DFT results

Al2BiSb [#122]; r2SCAN+rVV10 and r2SCAN; strongest IR peak position 306 1/cm; intensity of the strongest IR band 503 km/mol; infrared intensity sum 859 km/mol; highest longitudinal-optic (LO) polar mode frequency 322 1/cm
GaCrTeO6 [#102]; r2SCAN+U and HSE06; strongest IR peak position 503 1/cm; intensity of the strongest IR band 2285 km/mol; infrared intensity sum 7064 km/mol; highest longitudinal-optic (LO) polar mode frequency 799 1/cm
LiBa2ReN4 [#11]; DFT-r2SCAN; strongest IR peak position 826 1/cm; intensity of the strongest IR band 1583 km/mol; infrared intensity sum 6494 km/mol; highest longitudinal-optic (LO) polar mode frequency 979 1/cm
K3BiS3 [#198]; r2SCAN+rVV10 and r2SCAN; strongest IR peak position 271 1/cm; intensity of the strongest IR band 623 km/mol; infrared intensity sum 1532 km/mol; highest longitudinal-optic (LO) polar mode frequency 320 1/cm